DFT results

Within HSE06, orthorhombic LiSi2N3 (#33) is found to have a magnetization M of 0.00 μB/atom. Within r2SCAN, hexagonal Rh3Y7 (#186) is found to have a density of 5.95 g/cm³ and an atomization energy per atom of 5.12 eV/atom. Within r2SCAN, monoclinic CuAgRbF6 (#15) is found to have a ΔE_f of -1.91 eV/atom. tetragonal MnSr5O7 (#123) was studied in r2SCAN, where its V/N equals 14.9 Å3/atom. Within PBE, hexagonal SnCuHf (#186) is found to have a shear modulus of 59 GPa and a Young's modulus of elasticity of 150 GPa. hexagonal ZnKSb (#194) was studied in r2SCAN, where its density equals 4.02 g/cm³, its energy relative to the most stable decomposition products equals -107 meV atom⁻¹ and its atomization energy per atom equals 2.15 eV/atom. orthorhombic CoCeB4 (#65) was studied in PBE, where its ΔE_f equals -0.53 eV/atom. Within rev-vdW-DF2, orthorhombic PdICl (#18) is found to have a magnetization M of 0.00 μB/atom. Within PBE0, monoclinic Zr2ThF12 (#12) is found to have a theoretical direct band gap of 8.94 eV, a bandgap calculated with spin–orbit coupling (SOC) of 8.91 eV, a density of 5.18 g/cm³ and an energy relative to the most stable decomposition products of -2 meV atom⁻¹. Within r2SCAN, Mn2FeSi (F-43m) is found to have a V/N of 11.3 Å3/atom. monoclinic aluminum metaborate (#5) was studied in r2SCAN, where its V/N equals 10.6 Å3/atom. Within r2SCAN, monoclinic NiCo2 (#15) is found to have a density of 9.15 g/cm³, an energy relative to the most stable decomposition products of 30 meV atom⁻¹, an atomization energy per atom of 4.69 eV/atom and a density of states at the Fermi energy of 0.76 per eV per atom.